Simulation summary

* Cu2AlGaO4 (P-3m1): PBE shear modulus (Hill average) 67.83 GPa, Young's modulus (Hill average) 178.1 GPa, elastic constant C11 250.4 GPa, elastic constant C12 77.32 GPa, elastic constant C13 88.38 GPa
* VTi₃S₈ (P2/m, monoclinic): PBE+D3(BJ) density 3.577 g/cm³, mean distance to the nearest neighbour 2.389 Å, lattice constant a 5.741 Å, lattice constant b 3.313 Å, lattice constant c 11.01 Å, β of the conventional cell 90.00 °